First-principles data

a free-standing (110) film of 8 cation layers cut from monoclinic (P21/c) ZrO2, with 3 HF taken up on each face per 39 Å² cell by r2SCAN+rVV10 (remark: not checked against measurements) → surface energy (mean of both faces, relative to the crystal and free HF at 0 K) -0.88 J/m², energy relative to the bulk monoclinic (P21/c) phase and free HF at 0 K -264.6 meV per cation, energy change from the bare film (per HF taken up, negative if favorable) -2.078 eV
freestanding (010)-oriented HfO₂ thin film 8 cation layers thick, cut from the ferroelectric orthorhombic Pca2_1 phase, polar axis ∥ c, adsorbate-free by LDA on r2SCAN+rVV10 geometries (remark: not checked against measurements) → surface energy (mean of both faces) 2.13 J/m², energy relative to the bulk monoclinic (P21/c) phase 486.4 meV per cation, energy of the crystal that it was cut from relative to the bulk monoclinic (P21/c) phase 48.6 meV per cation, magnitude of the difference between its faces' vacuum levels 0.00 eV
a free-standing (010) film of 4 cation layers cut from polar orthorhombic (Pca21) Hf0.5Zr0.5O2, polar axis c, Hf and Zr in alternate planes, in-plane lattice relaxed, with areas as cut, bare by r2SCAN+rVV10 (remark: not checked against measurements) → surface energy (mean of both faces) 2.15 J/m², energy relative to the bulk monoclinic (P21/c) phase 931.6 meV per cation, energy of the crystal that it was cut from relative to the bulk monoclinic (P21/c) phase 38.7 meV per cation, magnitude of the difference between its faces' vacuum levels 0.00 eV